DFT results

formula & space group & case & functional & remark & result \\
\hline
ordered HfS$_{1.5}$Te$_{0.5}$ & P3m1, trigonal & - & HSE06+D3(BJ) & - & formation energy from the elements -1.64 eV/atom \\
bismuth tin arsenide (Bi$_{2}$Sn$_{3}$As$_{6}$) & R3m, rhombohedral & - & PBEsol & - & bulk modulus B$_{0}$ 57 GPa \\
N$_{4}$PbSiZn$_{2}$ & Pm, monoclinic & - & HSE06 & - & theoretical energy gap 0.39 eV \\
BTeTi$_{2}$ & R-3m, rhombohedral & - & WC & - & N(E) within ~0.2 eV of E$_{F}$ 0.682 states/eV per atom; mean Fermi speed 3.216 10⁵ m/s \\
Cd2HfO4 & C2/m & +0.75% biaxial strain in the (001) plane & PBEsol & without LO-TO splitting & highest phonon wavenumber at q = 0 (without LO–TO splitting) 664 cm⁻¹ \\
BaSrZnSb2 & Cmc21 & - & r2SCAN & - & directional harmonic mean hole mass ⟨1/m$_{h}$*⟩⁻¹ 0.235 mₑ \\
C$_{3}$SiTiV & P3m1, trigonal & - & PBEsol & - & c$_{33}$ 363.8 GPa; c$_{44}$ 15.28 GPa; Poisson's ratio ν$_{H}$ in the Hill approximation 0.384 \\
Al$_{4}$As$_{3}$GaP$_{2}$ & Imm2, orthorhombic & - & LDA & - & theoretical lowest direct bandgap 1.456 eV \\
GaAl3AsSb3 & R3m & +3% uniaxial strain along [1-100], other dimensions held & PBEsol0 & - & theoretical lowest direct bandgap 1.229 eV \\
LaBiO2Se & P21/m & - & DD-r2SCANH+SOC & - & theoretical energy gap 3.10 eV \\
CaO$_{2}$S & Aea2, orthorhombic & - & LDA & - & directional harmonic mean hole mass ⟨1/m$_{h}$*⟩⁻¹ 1.560 mₑ \\
L10 PtV & - & +2% biaxial strain in the (001) plane & r2SCAN & without LO-TO splitting & highest phonon wavenumber at q = 0 (without LO–TO splitting) 223 cm⁻¹ \\
ordered ScTe$_{0.5}$S$_{0.5}$ & R3m, rhombohedral & - & BEEF-vdW & - & formation energy from the elements -1.51 eV/atom \\
Cl$_{6}$Cu$_{2}$Ge & R-3, rhombohedral & - & TM & - & effective mass of electrons 0.46 mₑ \\
Ca2Al2Se5 & P-3m1 & - & HSE06+D3 & - & volume per atom 26.0 Å3/atom \\
Cs$_{2}$Rb$_{6}$Se$_{3}$Te & Fmm2, orthorhombic & - & PBEsol & - & bulk modulus B$_{0}$ 14 GPa \\
scandium indium zirconium carbide (ScInZr$_{2}$C$_{4}$) & Cmmm, orthorhombic & - & HSE06 & - & theoretical energy gap 0.00 eV \\
intermetallic Ta$_{8}$Ir & I4/mmm, tetragonal & on the lattice of V8Ir & optB88-vdW & - & N(E) within ~0.2 eV of E$_{F}$ 0.505 states/eV per atom \\
SnPtS2Se2 & C2/m & - & LDA & - & volume per atom 21.7 Å3/atom \\
sodium lithium strontium phosphide (Na$_{2}$Li$_{2}$SrP$_{2}$) & R-3m, rhombohedral & - & r2SCAN & - & theoretical lowest direct bandgap 1.751 eV \\
scandium thallium tin bromide (ScTlSnBr$_{6}$) & P312, trigonal & - & LDA & doubtful: it includes the strain energy of another functional's geometry & formation energy from the elements -1.45 eV/atom \\
barium strontium thallium oxide (BaSr$_{2}$Tl$_{4}$O$_{9}$) & R32, rhombohedral & - & PBEsol & - & formation energy from the elements -1.48 eV/atom \\
Ca$_{2}$IO$_{6}$Tl & R3, rhombohedral & - & PBEsol & - & low-frequency dielectric constant 12.0 \\
intermetallic Mg$_{4}$AuCu & I422, tetragonal & - & PET-MAD-S 1.6 (machine-learned potential) & - & Voigt–Reuss–Hill shear modulus 21.77 GPa; Hill-averaged Young's modulus 58.14 GPa; c$_{11}$ 73.56 GPa; c$_{12}$ 60.57 GPa; c$_{13}$ 38.00 GPa; c$_{33}$ 109.5 GPa \\
intermetallic Hf$_{4}$ZnCu & P4/mmm, tetragonal & - & PBEsol & - & resistivity ρ at 300 K 46.7 μΩ·cm \\
intermetallic Hf$_{2}$Pd$_{3}$Ag & P4mm, tetragonal & - & r2SCAN & - & a-axis length 3.445 Å; c lattice constant 8.695 Å; mass density 12.62 g/cm3; mean distance to the closest neighbouring atom 2.790 Å; min. Hf–1NN distance 2.745 Å; largest Hf–ligand distance in the first coordination shell 3.045 Å \\
ordered Zn$_{0.2}$Cd$_{0.8}$Se & I-4, tetragonal & - & LDA & doubtful: the result may owe much to the strain of another method's geometry & theoretical lowest direct bandgap 0.371 eV \\
intermetallic TiIr$_{6}$Rh & Fm-3m, cubic & - & PET-OMat-S (machine-learned potential) & - & formation energy from the elements -0.37 eV/atom \\
PSZr & P4/nmm, tetragonal & - & HISS & - & theoretical energy gap 0.00 eV \\
WNi3Pt & Cm & - & r2SCAN & - & N(E) within ~0.4 eV of E$_{F}$ 0.919 states/eV per atom; frequency of the highest optical mode at Γ in the computed cell 249.4 cm⁻¹; energy relative to the composition-weighted average of WNi$_{4}$ and WPt$_{4}$ in their I4/m forms -33.69 meV atom⁻¹ \\
GeSn4C & Cm & at 4.5 GPa & r2SCAN & - & N(E) within ~0.2 eV of E$_{F}$ 0.115 states/eV per atom \\
radium indium bromide (RaIn$_{2}$Br$_{6}$) & R3, rhombohedral & - & r2SCAN+D3(BJ) & without LO-TO splitting & highest phonon wavenumber at q = 0 (without LO–TO splitting) 227 cm⁻¹ \\